Compound, Symmetry, System, Functional, Result
Ba2CaReS6, I4/m, -3% uniaxial strain along [001], DFT-PBEsol, lattice parameter a 6.927 Å; c-axis length 9.874 Å; crystallographic density D_x 4.860 g/cm3; average distance from each atom to its closest neighbor 2.528 Å; shortest bond length from S to its first coordination sphere 2.321 Å; d_max from S to its first coordination shell 2.346 Å
tetragonal BaPb2Sn3O9, P4/mmm, +3% isotropic strain within the (001) plane, DFT-PBE, lattice parameter a 4.273 Å; c-axis length 12.21 Å; crystallographic density D_x 7.833 g/cm3; average distance from each atom to its closest neighbor 2.255 Å; shortest bond length from Sn to its first coordination sphere 2.021 Å; d_max from Sn to its first coordination shell 2.136 Å
trigonal NbSiC2, P3m1, -, DFT-r2SCAN, lattice parameter a 3.224 Å; c-axis length 10.93 Å; crystallographic density D_x 4.897 g/cm3; average distance from each atom to its closest neighbor 1.963 Å; shortest bond length from C to its first coordination sphere 1.871 Å; d_max from C to its first coordination shell 2.179 Å
tetragonal In3PSb2, I4/mmm, under uniaxial strain of -0.8% in the [001] direction, DFT-PBE, lattice parameter a 4.223 Å; c-axis length 17.82 Å; crystallographic density D_x 6.465 g/cm3; average distance from each atom to its closest neighbor 2.845 Å; shortest bond length from P to its first coordination sphere 2.691 Å; d_max from P to its first coordination shell 2.986 Å
tetragonal In5N2Sb3, I-4m2, -0.8% isotropic strain within the (001) plane, DFT-PBE, lattice parameter a 4.107 Å; c-axis length 31.74 Å; crystallographic density D_x 6.001 g/cm3; average distance from each atom to its closest neighbor 2.501 Å; shortest bond length from N to its first coordination sphere 2.297 Å; d_max from N to its first coordination shell 2.311 Å
orthorhombic MnCoTe2, Pmma, -, DFT-PBEsol, lattice parameter a 5.284 Å; b-axis length 3.886 Å; c-axis length 6.923 Å; crystallographic density D_x 8.622 g/cm3; average distance from each atom to its closest neighbor 2.594 Å; shortest bond length from Te to its first coordination sphere 2.568 Å
trigonal Zn4S3Se, P3m1, -, DFT-PBEsol, lattice parameter a 3.830 Å; c-axis length 12.55 Å; crystallographic density D_x 4.550 g/cm3; average distance from each atom to its closest neighbor 2.331 Å
In4NPAs2, R3m, -4.5% uniaxial strain along [0001], DFT-PBE, lattice parameter a 4.189 Å; c-axis length 39.05 Å; crystallographic density D_x 5.490 g/cm3; average distance from each atom to its closest neighbor 2.455 Å; shortest bond length from N to its first coordination sphere 2.160 Å; d_max from N to its first coordination shell 2.458 Å